Calculations on PbGeO3 in Cm (-2% [100] uniaxial strain) with PET-OMAD-S (machine-learned potential) yield an energy difference ΔE with respect to the unstrained lattice of 0.739 meV per atom and an axial stress under uniaxial loading (tensile positive) of -0.800 GPa. Calculations on In4Ag2LiNaS8 in C2 (+1.5% (001) biaxial strain) with DFT-PBE (remark: doubtful: it includes the strain energy of another functional's geometry) yield an energy difference ΔE with respect to the unstrained lattice of -2.748 meV per atom.